First-principles data

formula, space group, system, theory, remark, "relaxation volume (charge -1, Fermi level at the valence band top) [Å³]", "relaxation volume (charge -1, Fermi level at the conduction band bottom) [Å³]"
cubic Y2O3, Ia-3, "point defect Au_i, in the lowest form on its migration path", DFT-PBEsol, a rival form or path lies close; not checked against measurements, 22.7, 18.6